DFT results

Task: estimate the HSE06 with r2SCAN's spin-orbit shift result for a bilayer with WSTe on top of WSSe.
Answer: calculated energy gap of the bottom layer 1.90 eV and calculated energy gap of the top layer 1.65 eV

Q: What does HSE06 with r2SCAN's spin-orbit shift give for PtSe2 on PtTeSe?
A: The calculated energy gap of the bottom layer is 1.13 eV and the calculated energy gap of the top layer is 1.74 eV.

Q: What does HSE06 with r2SCAN's spin-orbit shift give for GaS on GaTe?
A: The calculated energy gap of the bottom layer is 2.11 eV and the calculated energy gap of the top layer is 3.30 eV.

Task: estimate the HSE06 with r2SCAN's spin-orbit shift result for a bilayer with MoTeSe on top of WTe2.
Answer: calculated energy gap of the bottom layer 1.14 eV and calculated energy gap of the top layer 1.59 eV

Task: estimate the HSE06 with r2SCAN's spin-orbit shift result for a bilayer with CF on top of In2Se3-tet.
Answer: calculated energy gap of the bottom layer 1.50 eV and calculated energy gap of the top layer 4.91 eV

Q: What does HSE06 with r2SCAN's spin-orbit shift give for a bilayer with PtO2 on top of MoTe2?
A: The calculated energy gap of the bottom layer is 1.37 eV and the calculated energy gap of the top layer is 3.43 eV.

Q: What does HSE06 with r2SCAN's spin-orbit shift give for a bilayer with MoSTe on top of MoTe2?
A: The calculated energy gap of the bottom layer is 1.37 eV and the calculated energy gap of the top layer is 1.49 eV.

Task: estimate the HSE06 with r2SCAN's spin-orbit shift result for PbO on MoS2.
Answer: calculated energy gap of the bottom layer 2.07 eV and calculated energy gap of the top layer 3.56 eV

Q: What does HSE06 with r2SCAN's spin-orbit shift give for a bilayer with WSi2N4 on top of PtSSe?
A: The calculated energy gap of the bottom layer is 2.11 eV and the calculated energy gap of the top layer is 2.73 eV.

Q: What does HSE06 with r2SCAN's spin-orbit shift give for SnSe2 on PbI2?
A: The calculated energy gap of the bottom layer is 2.54 eV and the calculated energy gap of the top layer is 1.45 eV.

Q: What does HSE06 with r2SCAN's spin-orbit shift give for a bilayer with PbO on top of ZrSeS?
A: The calculated energy gap of the bottom layer is 1.38 eV and the calculated energy gap of the top layer is 3.56 eV.

Q: What does HSE06 with r2SCAN's spin-orbit shift give for a bilayer with HfS3 on top of SnSe2?
A: The calculated energy gap of the bottom layer is 1.45 eV and the calculated energy gap of the top layer is 1.94 eV.

Task: estimate the HSE06 with r2SCAN's spin-orbit shift result for a bilayer with BiClTe on top of BiOBr.
Answer: calculated energy gap of the bottom layer 3.08 eV and calculated energy gap of the top layer 1.54 eV

Task: estimate the HSE06 with r2SCAN's spin-orbit shift result for WTeS on WTeSe.
Answer: calculated energy gap of the bottom layer 1.49 eV and calculated energy gap of the top layer 1.65 eV

Q: What does HSE06 with r2SCAN's spin-orbit shift give for a bilayer with ZrNCl on top of InSe?
A: The calculated energy gap of the bottom layer is 2.39 eV and the calculated energy gap of the top layer is 2.88 eV.

Q: What does HSE06 with r2SCAN's spin-orbit shift give for a bilayer with PtTeS on top of HfSSe?
A: The calculated energy gap of the bottom layer is 1.41 eV and the calculated energy gap of the top layer is 1.23 eV.

Q: What does HSE06 with r2SCAN's spin-orbit shift give for a bilayer with SnSe2 on top of In2Se3-oct?
A: The calculated energy gap of the bottom layer is 1.50 eV and the calculated energy gap of the top layer is 1.45 eV.

Q: What does HSE06 with r2SCAN's spin-orbit shift give for a bilayer with BN on top of ZrNBr?
A: The calculated energy gap of the bottom layer is 2.58 eV and the calculated energy gap of the top layer is 5.65 eV.

Q: What does HSE06 with r2SCAN's spin-orbit shift give for a bilayer with SnSe2 on top of WSeS?
A: The calculated energy gap of the bottom layer is 1.90 eV and the calculated energy gap of the top layer is 1.45 eV.

Task: estimate the HSE06 with r2SCAN's spin-orbit shift result for a bilayer with HfSe3 on top of SnSe2.
Answer: calculated energy gap of the bottom layer 1.45 eV and calculated energy gap of the top layer 1.05 eV

Q: What does HSE06 with r2SCAN's spin-orbit shift give for a bilayer with Bi2Te2Se on top of In2Se3-tet?
A: The calculated energy gap of the bottom layer is 1.50 eV.

Q: What does HSE06 with r2SCAN's spin-orbit shift give for a bilayer with InOBr on top of HfNI?
A: The calculated energy gap of the bottom layer is 1.37 eV and the calculated energy gap of the top layer is 3.65 eV.

Task: estimate the HSE06 with r2SCAN's spin-orbit shift result for a bilayer with BiITe on top of PtSeS.
Answer: calculated energy gap of the bottom layer 2.11 eV and calculated energy gap of the top layer 1.17 eV

Q: What does HSE06 with r2SCAN's spin-orbit shift give for a bilayer with Mo0.25W0.75Se2 on top of WSTe?
A: The calculated energy gap of the bottom layer is 1.65 eV and the calculated energy gap of the top layer is 1.74 eV.

Q: What does HSE06 with r2SCAN's spin-orbit shift give for a bilayer with WSe2 on top of MoTeS?
A: The calculated energy gap of the bottom layer is 1.49 eV and the calculated energy gap of the top layer is 1.72 eV.

Task: estimate the HSE06 with r2SCAN's spin-orbit shift result for a bilayer with ZrSSe on top of HfSe2.
Answer: calculated energy gap of the bottom layer 1.13 eV and calculated energy gap of the top layer 1.38 eV

Q: What does HSE06 with r2SCAN's spin-orbit shift give for a bilayer with WSi2N4 on top of HfNBr?
A: The calculated energy gap of the bottom layer is 2.97 eV and the calculated energy gap of the top layer is 2.73 eV.

Q: What does HSE06 with r2SCAN's spin-orbit shift give for a bilayer with HfNBr on top of MoSe2?
A: The calculated energy gap of the bottom layer is 1.79 eV and the calculated energy gap of the top layer is 2.97 eV.

Task: estimate the HSE06 with r2SCAN's spin-orbit shift result for a bilayer with PtSTe on top of PdS2.
Answer: calculated energy gap of the bottom layer 2.21 eV and calculated energy gap of the top layer 1.23 eV

Task: estimate the HSE06 with r2SCAN's spin-orbit shift result for a bilayer with HfSSe on top of Mo0.5W0.5Se2.
Answer: calculated energy gap of the bottom layer 1.76 eV and calculated energy gap of the top layer 1.41 eV

Task: estimate the HSE06 with r2SCAN's spin-orbit shift result for a bilayer with GaS on top of phosphorene.
Answer: calculated energy gap of the bottom layer 1.55 eV and calculated energy gap of the top layer 3.30 eV

Task: estimate the HSE06 with r2SCAN's spin-orbit shift result for a bilayer with ZrNBr on top of MoS2.
Answer: calculated energy gap of the bottom layer 2.07 eV and calculated energy gap of the top layer 2.58 eV